formula	symmetry	case	functional	remark	result
NbV2Ge6	C222	-0.75% biaxial strain in the (010) plane	SevenNet-0 (machine-learned potential)	-	V/N 15.5 Å³/atom
Zr2TiMo9	Immm	-	HSEsol	-	V/N 16.0 Å³/atom
LaH2Br	R-3m	-	PET-OMAD-S+D3(BJ) (machine-learned potential)	-	min. optical phonon freq. at Γ (imag. as negative) 55.67 cm⁻¹
C2H6Cl5SeTa	Cmc2_1	-1% biaxial strain in the (001) plane	rVV10	doubtful	CBM effective mass 4.17 m₀